Computed values

With DFT (PBEsol), we obtain for Hf2NiSi2 in C2/m (+2.4% biaxial strain in the (001) plane) an electronic DOS in a window of about ±0.2 eV centered on the Fermi energy of 0.488 states/eV per atom, an E_strain of 14.51 meV atom⁻¹ and a mean biaxial stress (tension positive) of 6.389 GPa. With BEEF-vdW, we obtain for ReW2S4Se2 in Cm, No. 8 (under an applied pressure of 1 GPa) an electronic DOS in a window of about ±0.2 eV centered on the Fermi energy of 0.522 states/eV per atom. Calculations on La2BaO2 in I4/mmm, No. 139 ((110) plane strained biaxially by +2%) with DFT (r2SCAN) (remark: doubtful: the average over energy may be far from the value at the Fermi level itself, and can even change the other way) yield an electronic DOS in a window of about ±0.2 eV centered on the Fermi energy of 0.870 states/eV per atom. Calculations on Ir2FeMo in P4/mmm, No. 123 with optB86b-vdW yield an electronic DOS in a window of about ±0.2 eV centered on the Fermi energy of 0.766 states/eV per atom and a Fermi velocity averaged over the Fermi surface of 3.954 10⁵ m/s. With DFT (r2SCAN), we obtain for Hf2InO in P63/mmc an electronic DOS in a window of about ±0.2 eV centered on the Fermi energy of 0.573 states/eV per atom. Calculations on SnAlCa6O2 in Fm-3m, No. 225 with DFT (PBEsol) yield an electronic DOS in a window of about ±0.2 eV centered on the Fermi energy of 0.623 states/eV per atom. With DFT (PBEsol), we obtain for Ga4Nb3Ti in Pmm2, No. 25 ((001) plane strained biaxially by +1%) an electronic DOS in a window of about ±0.2 eV centered on the Fermi energy of 0.422 states/eV per atom, an E_strain of 3.089 meV atom⁻¹ and a mean biaxial stress (tension positive) of 2.998 GPa. Calculations on In6Ca2SiGe in Amm2, No. 38 with DFT (LDA) yield an electronic DOS in a window of about ±0.2 eV centered on the Fermi energy of 0.338 states/eV per atom. Calculations on NiCoSc6 in Pmmm, No. 47 (+2.4% uniaxial deformation along [010]) with BEEF-vdW yield an electronic DOS in a window of about ±0.2 eV centered on the Fermi energy of 1.464 states/eV per atom and a highest spin moment of any atom of 0.462 μB. With r²SCAN+SOC, we obtain for Zn4Zr3Si2 in P-62m, No. 189 an electronic DOS in a window of about ±0.2 eV centered on the Fermi energy of 0.643 states/eV per atom. Calculations on delafossite CoPtO2 with r²SCAN+SOC yield an electronic DOS in a window of about ±0.2 eV centered on the Fermi energy of 0.113 states/eV per atom. Calculations on Tl2PBi in I-42d, No. 122 ([001], [110] shear strain component = +1.5%) with DFT (r2SCAN) yield an electronic DOS in a window of about ±0.2 eV centered on the Fermi energy of 0.094 states/eV per atom, an E_strain of 0.508 meV atom⁻¹ and a τ_shear of 0.325 GPa. With DFT (LDA), we obtain for CuSc3O in Cmcm, No. 63 (under an applied pressure of 6 GPa) an electronic DOS in a window of about ±0.2 eV centered on the Fermi energy of 0.860 states/eV per atom. Calculations on B27 TiSi ([010], [001] shear strain component = +1.5%) with r²SCAN+D3(BJ)-ATM yield an electronic DOS in a window of about ±0.2 eV centered on the Fermi energy of 0.274 states/eV per atom, an E_strain of 1.057 meV atom⁻¹ and a τ_shear of 1.545 GPa. With HISS, we obtain for Mn2P in P63/mmc an electronic DOS in a window of about ±0.2 eV centered on the Fermi energy of 0.374 states/eV per atom, a Hill-averaged shear modulus GH of 122.4 GPa, a VRH Young's modulus of 314.9 GPa, an elastic stiffness coefficient c11 of 386.9 GPa, an elastic stiffness coefficient c12 of 193.3 GPa and an elastic stiffness coefficient c13 of 145.1 GPa. Calculations on ordered ScZn2.5Hg0.5 in Amm2, No. 38 (keeping the Sc2Zn5In lattice) with DFT (r2SCAN) yield an electronic DOS in a window of about ±0.2 eV centered on the Fermi energy of 0.461 states/eV per atom. With DFT (PBEsol), we obtain for beta-AlCo (remark: doubtful: the average over energy may be far from the value at the Fermi level itself, and can even change the other way) an electronic DOS in a window of about ±0.2 eV centered on the Fermi energy of 0.488 states/eV per atom. Calculations on Ni3Cu3Mo2 in P-6m2, No. 187 ([0001], [11-20] shear strain component = +2.4%) with DFT (PBEsol) yield an electronic DOS in a window of about ±0.2 eV centered on the Fermi energy of 1.299 states/eV per atom, an E_strain of 1.641 meV atom⁻¹ and a τ_shear of 1.801 GPa. With DFT (r2SCAN), we obtain for Ni3Cu5 in P4mm (+2% uniaxial strain along [110], other dimensions held) an electronic DOS in a window of about ±0.2 eV centered on the Fermi energy of 0.860 states/eV per atom, an E_strain of 3.668 meV atom⁻¹ and a uniaxial stress σ (positive in tension) of 5.446 GPa. With DFT (r2SCAN), we obtain for TiC in P6_3/mmc, No. 194 (under an applied pressure of 2 GPa) an electronic DOS in a window of about ±0.2 eV centered on the Fermi energy of 0.237 states/eV per atom and a Fermi velocity averaged over the Fermi surface of 4.452 10⁵ m/s. Calculations on VB in I4_1/amd, No. 141 (under an applied pressure of 10 GPa) with DFT (r2SCAN) yield an electronic DOS in a window of about ±0.2 eV centered on the Fermi energy of 0.303 states/eV per atom. Calculations on GaFeCr2N in P4/mmm, No. 123 ((001) plane strained biaxially by +1.2%) with rMS-RPBEl yield an electronic DOS in a window of about ±0.2 eV centered on the Fermi energy of 0.638 states/eV per atom, a spin polarization ratio near the Fermi energy of -29.60 % and a highest spin moment of any atom of 2.045 μB. Calculations on PdSc2Sb3 in P-4m2, No. 115 (under biaxial strain of +1.5% in the (001) plane, other dimensions fixed) with hybrid DFT (HSE06) yield an electronic DOS in a window of about ±0.2 eV centered on the Fermi energy of 0.439 states/eV per atom. Calculations on InB4P4Sb in Imm2, No. 44 with optB88-vdW yield an electronic DOS in a window of about ±0.2 eV centered on the Fermi energy of 0.074 states/eV per atom. With DFT (PBEsol), we obtain for IrFe6Hf in P4/mmm, No. 123 (keeping the VFe6Ir lattice) an electronic DOS in a window of about ±0.2 eV centered on the Fermi energy of 0.794 states/eV per atom, a spin polarization ratio near the Fermi energy of -2.85 %, a highest spin moment of any atom of 2.453 μB and an orbital moment m_orb of the most strongly magnetic element of 0.069 μB. With DFT (PBEsol), we obtain for CuNpSbO in P4/nmm, No. 129 ([110], [001] shear strain component = +1.8%) an electronic DOS in a window of about ±0.2 eV centered on the Fermi energy of 1.517 states/eV per atom, a spin polarization ratio near the Fermi energy of 87.70 %, a highest spin moment of any atom of 3.436 μB, an E_strain of 0.894 meV atom⁻¹ and a τ_shear of 0.933 GPa. With DFT (r2SCAN), we obtain for Pd4Ni3Co in R3m, No. 160 an electronic DOS in a window of about ±0.2 eV centered on the Fermi energy of 0.832 states/eV per atom, a spin polarization ratio near the Fermi energy of -64.44 % and a highest spin moment of any atom of 2.163 μB. With DFT (PBEsol), we obtain for IrBaSiO6 in P312, No. 149 ([0001], [11-20] shear strain component = +4.5%) an electronic DOS in a window of about ±0.2 eV centered on the Fermi energy of 0.614 states/eV per atom, a spin polarization ratio near the Fermi energy of 27.49 % and a highest spin moment of any atom of 0.655 μB. With DFT (r2SCAN), we obtain for AgCo3Rh in R3m, No. 160 an electronic DOS in a window of about ±0.2 eV centered on the Fermi energy of 0.863 states/eV per atom, a spin polarization ratio near the Fermi energy of -65.53 % and a highest spin moment of any atom of 2.075 μB. With DFT (PBEsol), we obtain for GaZnHf4N2 in P-6m2, No. 187 (+3% strain along the [11-20] axis, no transverse cell relaxation) an electronic DOS in a window of about ±0.2 eV centered on the Fermi energy of 0.315 states/eV per atom, an E_strain of 11.69 meV atom⁻¹ and a uniaxial stress σ (positive in tension) of 8.211 GPa. Calculations on NiCoSi2 in P2_1/m, No. 11 with DFT (r2SCAN) yield an electronic DOS in a window of about ±0.2 eV centered on the Fermi energy of 0.219 states/eV per atom, a spin polarization ratio near the Fermi energy of -20.76 % and a highest spin moment of any atom of 0.580 μB. Calculations on Pt2YB2C in I4/mmm, No. 139 (+1% uniaxial deformation along [001]) with mBEEF yield an electronic DOS in a window of about ±0.2 eV centered on the Fermi energy of 0.334 states/eV per atom.